Simulation summary

crystal & space group & case & method & result \\
\hline
monoclinic NbAs$_2$ & C2/m & (100) surface, 4.0 Å film & LDA & density of electronic states g(E) within roughly 0.2 eV on either side of the Fermi level 0.729 states/eV per atom \\
orthorhombic ordered NbW$_{0.5}$Mo$_{0.5}$ & Cmmm & (010) surface, 9.1 Å film & LDA & density of electronic states g(E) within roughly 0.2 eV on either side of the Fermi level 0.923 states/eV per atom \\
Ti & - & (0001)-oriented film, about 12 Å thick, with Nb for the outermost Ti & PBEsol & density of electronic states g(E) within roughly 0.2 eV on either side of the Fermi level 1.753 states/eV per atom \\
cubic YHg & Pm$\bar{3}$m & (110) surface, 15.6 Å film & r2SCAN & density of electronic states g(E) within roughly 0.2 eV on either side of the Fermi level 0.883 states/eV per atom \\
hexagonal NbS$_2$ & P6$_3$/mmc & two-dimensional crystal, 3 layers & LDA (VWN) & density of electronic states g(E) within roughly 0.2 eV on either side of the Fermi level 0.832 states/eV per atom \\
Au & - & (111)-oriented film, about 12 Å thick, with Pt for the outermost Au & AM05 & density of electronic states g(E) within roughly 0.2 eV on either side of the Fermi level 0.495 states/eV per atom \\
tetragonal Li$_2$GaPTe & P4/mmm & - & PBEsol & density of electronic states g(E) within roughly 0.2 eV on either side of the Fermi level 0.263 states/eV per atom \\
Ni & - & (110) film, about 7 Å thick, with Cu for the outermost Ni & PBEsol & density of electronic states g(E) within roughly 0.2 eV on either side of the Fermi level 1.219 states/eV per atom; spin polarization P close to the Fermi level -74.19 %; largest atomic spin magnetic moment 0.625 μB \\